DD-RSH-CAM run on alpha-Si3N4 (#159), Mn_i defect finished: nearest-neighbor Mn-N distance (charge state +2) = 2.23 Å, nearest-neighbor Mn-N distance (charge state +1) = 2.38 Å, nearest-neighbor Mn-Si distance (charge state -1) = 2.43 Å, nearest-neighbor Mn-Si distance (charge state -2) = 2.41 Å, nearest-neighbor Mn-N distance (charge state -3) = 2.44 Å, nearest-neighbor Mn-N distance (charge state -4) = 2.17 Å